Calculated properties

| Compound | Case | Functional | Working capacity Δq [mmol/g] | Fraction released [%] |
|---|---|---|---|---|
| ATS-structured BPO4 at a temperature of 420 K and a pressure of 8 bar | N2 containing 10% CF4, depressurized to 0.02 bar | The DFT code (rVV10) | 0.672 | 72.9 |